DFT results

Compound & System & Method & Remark & Result \\
\hline
Mo substituting for Si at the (114)[1-10] symmetric tilt grain boundary in C11b MoSi2 & one antisite atom per 0.81 nm² & RPBE & not checked against measurements; the fracture surfaces are metastable & segregation energy at the free surface minus that at the interface per antisite atom (both negative if bound), for the most stable site on either fracture surface 0.61 eV \\
Ni substituting for Si at the Σ5 (310)[001] symmetric tilt grain boundary in fluorite NiSi2 & one antisite atom per 0.92 nm² & DFT (PBEsol) & not checked against measurements; the fracture surfaces are metastable; the cut leaves faces that lie above the crystal's plain ones & segregation energy at the free surface minus that at the interface per antisite atom (both negative if bound), for the most stable site on either fracture surface -0.15 eV \\
atom of titanium in place of silicon at the coherent boundary between the (001) face of C54 TiSi$_2$ and the O-terminated (0001) face of α-quartz SiO$_2$ & one antisite atom per 0.59 nm², matched at 1:1 surface cells, rotated by 0.1°, SiO2 strained by -2.9% and -3.4%, with a the shortest axis and c the longest & DFT (PBEsol) & the same calculation in r2SCAN missed its lab check; an idealized interface, with no sites tried inside the SiO2; the conductor would break within itself first; the fracture surfaces are metastable; the bare oxygen-rich face may have a lower form & Rice–Wang ΔW$_{sep}$ per antisite atom, antisite on the TiSi$_2$ fracture surface (negative = embrittling) 1.19 eV \\
Sc substituting for Al at the coincidence interface of Al3Sc(111) with Si-terminated 3C-SiC(111) & one antisite atom per 1.16 nm², matched at 4:13 surface cells, rotated by 13.9°, SiC strained by 4.1% and 4.1% & DFT (PBEsol) & the same calculation in r2SCAN missed its lab check; an idealized interface, with no sites tried inside the SiC; the conductor would break within itself first & Rice–Wang ΔW$_{sep}$ per antisite atom, antisite on the Al$_3$Sc fracture surface (negative = embrittling) 1.29 eV \\
Sc on the Al sublattice at the Σ5 (210)[001] symmetric tilt GB of Cu3Au-type Al$_3$Sc & one antisite atom per 1.12 nm² & DFT (PBEsol) & not checked against measurements & segregation energy at the free surface minus that at the interface per antisite atom (both negative if bound), for the most stable site on either fracture surface -0.22 eV \\
Si substituting for Mo at the coincidence interface of tetragonal MoSi2(110) with N-terminated wurtzite AlN(000-1) & one antisite atom per 0.71 nm², matched at 4:9 surface cells, rotated by 0.1°, AlN strained by -2.8% and -3.1% & DFT (PBEsol) & the same calculation in r2SCAN missed its lab check; an idealized interface, with no sites tried inside the AlN; the conductor would break within itself first; the fracture surfaces are metastable; includes a transfer of charge that parted faces wouldn't have & Rice–Wang ΔW$_{sep}$ per antisite atom, antisite on the AlN fracture surface (negative = embrittling) -6.12 eV \\
Si substituting for Mo at the coincidence interface of tetragonal MoSi2(110) with bcc Ta(110) & one antisite atom per 1.06 nm², matched at 3:7 surface cells, rotated by 24.7°, Ta strained by 1.4% and -3.1% & r2SCAN meta-GGA & this method missed its lab check; an idealized interface, with no sites tried inside the Ta; the conductor would break within itself first & Rice–Wang ΔW$_{sep}$ per antisite atom, antisite on the Ta fracture surface (negative = embrittling) -1.85 eV; change in the work of separation per area (antisite atom on the Ta fracture surface) -0.28 J/m² \\
Si_Ni at the (111) twin boundary of MnP-type NiSi & one antisite atom per 1.14 nm² & r2SCAN meta-GGA & not checked against measurements; the cut leaves faces that lie above the crystal's plain ones & antisite-induced change in the ideal work of separation, per antisite atom, in the Rice-Wang model (negative if cohesion is weakened), without migration of the antisite atom to another surface site -0.74 eV; change in the work of separation per area (antisite atom left where the cleavage finds it) -0.10 J/m²; free-surface segregation energy from a substitutional site in bulk NiSi (negative if bound) (antisite atom left where the cleavage finds it) -2.05 eV \\
Ni occupying an Al site at the coincidence-site-lattice Σ9 (221)[1$\bar{1}$0] symmetric tilt boundary in CsCl-type NiAl & one antisite atom per 0.74 nm² & r2SCAN meta-GGA & not checked against measurements; the cut leaves faces that lie above the crystal's plain ones & segregation energy at the free surface minus that at the interface per antisite atom (both negative if bound), for the most stable site on either fracture surface 0.02 eV; change in the work of separation per unit area, antisite atom at its most stable site on either fracture surface 0.00 J m⁻²; surface segregation energy E$_{seg}$^surf relative to the antisite in bulk NiAl, antisite at its most stable site on either fracture surface (negative if bound) -0.26 eV \\
Sc substituting for Al at the coincidence interface of Al3Sc(111) with two sheets of graphene & one antisite atom per 0.87 nm², matched at 3:16 surface cells, rotated by 30°, graphene strained by 1.8% and 1.8% & rev-vdW-DF2 & the same calculation in r2SCAN missed its lab check; an idealized interface, with no sites tried inside the graphene & Rice–Wang ΔW$_{sep}$ per antisite atom, antisite on the Al$_3$Sc fracture surface (negative = embrittling) 0.58 eV \\
Mo substituting for Si at the coincidence interface of tetragonal MoSi$_2$(110) with N-terminated TiN(111) & one antisite atom per 0.71 nm², matched at 4:9 surface cells, rotated by 0.1°, TiN strained by 0.9% and 0.6% & RPBE & the same calculation in r2SCAN missed its lab check; an idealized interface, with no sites tried inside the TiN; the fracture surfaces are metastable & Rice–Wang ΔW$_{sep}$ per antisite atom, antisite on the TiN fracture surface (negative = embrittling) -0.20 eV \\
Al substituting for Ni at the coincidence interface of NiAl(110) with two sheets of graphene & one antisite atom per 1.04 nm², matched at 9:20 surface cells, rotated by 30°, graphene strained by 0.8% and -1.2% & r²SCAN+rVV10 & the same calculation in r2SCAN missed its lab check; an idealized interface, with no sites tried inside the graphene & Rice–Wang ΔW$_{sep}$ per antisite atom, antisite on the NiAl fracture surface (negative = embrittling) -0.03 eV; change in the work of separation per unit area for an antisite atom on the NiAl fracture surface 0.00 J m⁻² \\
substitutional Mo on Si sites at the MoSi$_2$(110)/TaN(0001) interface (tetragonal MoSi$_2$, N-terminated WC-type TaN) & one antisite atom per 0.71 nm², matched at 4:9 surface cells, rotated by 0.1°, TaN strained by 2.8% and 2.5% & DFT (PBEsol) & the same calculation in r2SCAN missed its lab check; an idealized interface, with no sites tried inside the TaN; the fracture surfaces are metastable & Rice–Wang ΔW$_{sep}$ per antisite atom, antisite on the TaN fracture surface (negative = embrittling) -0.71 eV \\
Cu replacing Al at the metastable configuration of the θ-CuAl$_2$ Σ5 (310)[001] symmetric tilt GB & one antisite atom per 0.91 nm² & RPBE & not checked against measurements & antisite-induced change in the ideal work of separation, per antisite atom, in the Rice-Wang model (negative if cohesion is weakened), without migration of the antisite atom to another surface site 0.26 eV \\
Mo substituting for Si at the coincidence interface of tetragonal MoSi2(110) with two sheets of graphene & one antisite atom per 0.71 nm², matched at 4:13 surface cells, rotated by 13.9°, graphene strained by 2.1% and 1.8% & RPBE+D4 & the same calculation in r2SCAN missed its lab check; an idealized interface, with no sites tried inside the graphene & Rice-Wang change in the work of separation per antisite atom (negative if embrittling) (antisite atom on the graphene fracture surface) 7.33 eV \\
Al substituting for Cu at the metastable form of the coincidence interface of Al-terminated θ-CuAl2(001) with N-terminated WC-type TaN(0001) & one antisite atom per 1.08 nm², matched at 3:15 surface cells, rotated by 15°, TaN strained by 0.1% and -3.7% & DFT (PBEsol) & the same calculation in r2SCAN missed its lab check; an idealized interface, with no sites tried inside the TaN; the clean interface may be only metastable; a lower structure may exist; the fracture surfaces are metastable; the conductor would break within itself first & Rice–Wang ΔW$_{sep}$ per antisite atom, antisite on the CuAl$_2$ fracture surface (negative = embrittling) 0.09 eV \\
Ru substituting for Al at the Σ7 (321)[$\bar{1}$11] symmetric tilt grain boundary in CsCl-type RuAl & one antisite atom per 1.00 nm² & r2SCAN meta-GGA & not checked against measurements; the host has moments that may be an artifact & segregation energy at the free surface minus that at the interface per antisite atom (both negative if bound), for the most stable site on either fracture surface 0.17 eV; change in the work of separation per unit area, antisite atom at its most stable site on either fracture surface 0.03 J m⁻²; surface segregation energy E$_{seg}$^surf relative to the antisite in bulk RuAl, antisite at its most stable site on either fracture surface (negative if bound) -0.13 eV \\
Al_Sc substitutional defect at the Al$_3$Sc(111)/Ru(0001) coincidence-lattice interface & one antisite atom per 0.87 nm², matched at 3:13 surface cells, rotated by 16.1°, Ru strained by 2.7% and 2.7% & DFT (PBEsol) & the same calculation in r2SCAN missed its lab check; an idealized interface, with no sites tried inside the Ru; the conductor would break within itself first & Rice–Wang ΔW$_{sep}$ per antisite atom, antisite on the Al$_3$Sc fracture surface (negative = embrittling) 0.50 eV \\
Al substituting for Rh at the Σ5 (310)[001] symmetric tilt grain boundary in RhAl with the CsCl structure & one antisite atom per 0.84 nm² & r2SCAN meta-GGA & not checked against measurements & segregation energy at the free surface minus that at the interface per antisite atom (both negative if bound), for the most stable site on either fracture surface -1.96 eV; change in the work of separation per unit area, antisite atom at its most stable site on either fracture surface -0.37 J m⁻²; surface segregation energy E$_{seg}$^surf relative to the antisite in bulk RhAl, antisite at its most stable site on either fracture surface (negative if bound) -3.98 eV \\
Co replacing Si at the coincidence-lattice interface between Ti(0001) and Si-terminated CoSi$_2$(111) & one antisite atom per 0.86 nm², matched at 7:12 surface cells, rotated by 10.9°, Ti strained by -2.2% and -2.2% & RPBE & the same calculation in r2SCAN missed its lab check; an idealized interface, with no sites tried inside the Ti; the partner has distorted; the interface was relaxed in a higher electronic state; the conductor would break within itself first & Rice–Wang ΔW$_{sep}$ per antisite atom, antisite on the Ti fracture surface (negative = embrittling) 0.26 eV \\
Si substituting for W at the coincidence interface of tetragonal WSi$_2$(110) with Ti-terminated TiN(111) & one antisite atom per 0.71 nm², matched at 4:9 surface cells, rotated by 0.2°, TiN strained by 1.2% and 0.4% & RPBE & the same calculation in r2SCAN missed its lab check; an idealized interface, with no sites tried inside the TiN; the conductor would break within itself first & Rice–Wang ΔW$_{sep}$ per antisite atom, antisite on the TiN fracture surface (negative = embrittling) -0.63 eV \\
silicon on Co sites in the B20 CoSi(001) / Ti-terminated TiN(111) coincidence interface & one antisite atom per 1.15 nm², matched at 6:15 surface cells, rotated by 0°, TiN strained by 1.5% and -2.4% & r2SCAN meta-GGA & this method missed its lab check; an idealized interface, with no sites tried inside the TiN; the host has moments that may be an artifact; the interface was relaxed in a higher electronic state; the conductor would break within itself first & Rice–Wang ΔW$_{sep}$ per antisite atom, antisite on the CoSi fracture surface (negative = embrittling) -0.45 eV; change in the work of separation per unit area for an antisite atom on the CoSi fracture surface -0.06 J m⁻² \\
Co substituting for Si at the coincidence interface of Si-terminated CoSi2(111) with β-Si3N4(0001) & one antisite atom per 0.49 nm², matched at 4:1 surface cells, rotated by 0°, Si3N4 strained by -1.2% and -1.2% & DFT (PBEsol) & the same calculation in r2SCAN missed its lab check; an idealized interface, with no sites tried inside the Si3N4; the fracture surfaces are metastable & Rice–Wang ΔW$_{sep}$ per antisite atom, antisite on the CoSi$_2$ fracture surface (negative = embrittling) -0.77 eV \\
Co-for-Si substitution at the Σ11 (113)[1$\bar{1}$0] symmetric tilt grain boundary in cubic fluorite-type CoSi$_2$ & one antisite atom per 0.94 nm² & DFT (PBEsol) & not checked against measurements; the fracture surfaces are metastable & segregation energy at the free surface minus that at the interface per antisite atom (both negative if bound), for the most stable site on either fracture surface -0.54 eV \\